First-principles data

formula, system, functional, remark, initial-state In 1s core-level shift (CLS) from the mean In binding energy in the defect-free film [eV], "initial-state contribution to the In 1s binding energy shift, referenced to the same atom with no defect present [eV]"
a-InGaZnO4 (cooling rate 270 K/ps), "In atom (bonded to 5 O; 3.97 Å from the defect) at an O vacancy holding two H (charge 0; as two H on metals; the missing O was bonded to 2 In and 2 Zn; nearest metals Zn at 1.8 Å, Zn at 2.0 Å, In at 2.2 Å, Ga at 3.4 Å and Ga at 3.5 Å)", r2SCAN, not checked against measurements; a learned potential made the glass; includes a lasting rearrangement of the glass; with the core hole its sign may differ, 0.14, -0.11